DFT results

transition-state theory on optB88-vdW//r2SCAN+rVV10 gives the reaction O-H* + HfCl4 → O-HfCl3* + HCl at a full inhibitor layer of methanethiol (bound by MeSH + OH* → CH3S* + H2O; 3.3 per nm²) on OH-terminated amorphous HfO₂ (6.7 OH nm⁻²) (surface cell area 1.19 nm², p = 10 Pa) (remark: not checked against measurements; one patch of a glass that a learned potential made; with estimated vibrations) a Arrhenius activation energy of the reaction from the adsorbed state (250 °C) of 0.55 eV, a log10 of the rate constant of the reaction from the adsorbed state in s⁻¹ (250 °C) of 7.8, a log10 of the reverse rate constant in s⁻¹ (250 °C) of 6.6, a Arrhenius activation energy of desorption of the gaseous product (250 °C) of 0.40 eV, a log10 of the rate constant of desorption of the gaseous product in s⁻¹ (250 °C) of 10.4 and a log10 of the reaction probability per collision (250 °C) of 0.0.
r2SCAN+rVV10 predicts that the reaction CCTBA → Co2(CO)6* + C6H10* (CCTBA = dicobalt hexacarbonyl tert-butylacetylene) at a full inhibitor layer of butanethiol (bound by BuSH → C4H9S* + ½ H2; 5.6 per nm²) on TiN (100), bare (1.78 nm² surface unit cell) (remark: not checked against measurements; a structure isn't fully relaxed; a surface atom is drawn up, over an unknown barrier; from a constrained structure, not a true saddle; its electronic state is in doubt; the reference layer relaxed to a lower form) has a transition-state energy (relative to the separated reactants) of 6.32 eV and an activation barrier (from the adsorbed state) of 6.91 eV.